monoclinic AgBTeS (Cc) / r2SCAN / K_0 69 GPa
orthorhombic Ho3SiS2 (Immm) / r2SCAN / K_0 89 GPa
orthorhombic Zn3TeS2 (Imm2) / r2SCAN / K_0 66 GPa
tetragonal LaY2Mg2 (I4/mmm) / r2SCAN / K_0 38 GPa
tetragonal Sr10MnRu4O20 (I4/mmm) / r2SCAN / K_0 142 GPa
monoclinic Mo2O3 (C2/m) / r2SCAN / K_0 203 GPa
tetragonal TbFe2B2 (I4/mmm) / r2SCAN / K_0 137 GPa
MoNiB2 (Pnma) / r2SCAN / K_0 277 GPa
trigonal SnGeTe3 (P-31m) / r²SCAN+rVV10 / K_0 28 GPa
cubic HoY3N4 (Pm-3m) / r2SCAN / K_0 172 GPa
trigonal K2PtC2 (P-3m1) / r2SCAN / K_0 43 GPa
orthorhombic Mg3TeSe2 (Cmc2_1) / r2SCAN / K_0 45 GPa